First-principles data

crystal	symmetry	case	functional	remark	ΔE_sub [eV]
Al6 C3 N2	R3̄m	B-for-C substitution (B_C) (4-fold site), site fraction 1/12	r2SCAN	doubtful	2.63